BGa4P5 (R3m, no. 160) was studied in DFT (PBEsol), where its incompressibility equals 93 GPa. CuPd2Pt3Rh3Ti3 (P-1, no. 2) was studied in DFT (PBEsol), where its incompressibility equals 241 GPa. Within DFT (r2SCAN), Fe2MnNSn (P4/mmm, no. 123) (remark: doubtful) is found to have an incompressibility of 117 GPa. Within DFT (PBEsol), Mn4P2U (P42/mnm, no. 136) is found to have an incompressibility of 256 GPa. Within MACE-MPA-0 (machine-learned potential), CaIrGaAl (R3m) is found to have an incompressibility of 67 GPa. CrPt2Rh3 (Cm, no. 8) was studied in PET-OMat-S (machine-learned potential), where its incompressibility equals 240 GPa. Within DFT (PBEsol), CoFeNi4Pt3 (Cm, no. 8) is found to have an incompressibility of 241 GPa. CaCu2Mg2 (C2/m, no. 12) was studied in DFT (PBEsol), where its incompressibility equals 47 GPa. MoTa4 (R-3m, no. 166) was studied in EAM (force field), where its incompressibility equals 203 GPa. Within DFT (PBEsol), CdO4SiZn (P2/m, no. 10) is found to have an incompressibility of 195 GPa. CaCuGa2Pd (I-4m2, no. 119) was studied in DFT-LDA, where its incompressibility equals 84 GPa. Within PET-OMat-S (machine-learned potential), Bi2LaY (R-3m, no. 166) is found to have an incompressibility of 49 GPa. CdMg3S3Se (Pmmm, no. 47) was studied in DFT (r2SCAN), where its incompressibility equals 78 GPa. Within hybrid DFT (HSE06), InMn (P4/mmm, no. 123) (remark: doubtful) is found to have an incompressibility of 59 GPa. GaSnTe (R-3m, no. 166) was studied in rVV10, where its incompressibility equals 28 GPa. Within SevenNet-l3i5 (machine-learned potential), GeSiZr (Pm, no. 6) is found to have an incompressibility of 116 GPa.